According to HSE, O-site N near the a-SiO2/a-InGaZnO4 interface (3.0 Å into the amorphous InGaZnO4 from interface 1, at a site bonded to 1 Ga + 1 In + 2 Zn) (remark: one site in one model; a metastable level; the glass itself may hold the carrier; not converged with the cell's size; this method missed its lab check) has an E(0/-1) − EV, with EV of amorphous InGaZnO4 of 1.75 eV, a CTL (0/-1) depth below the a-InGaZnO4 CBM of 0.87 eV, an E(0/-1) − EV, with EV of amorphous SiO2 of 2.12 eV and a CTL (0/-1) depth below the a-SiO2 CBM of 5.35 eV.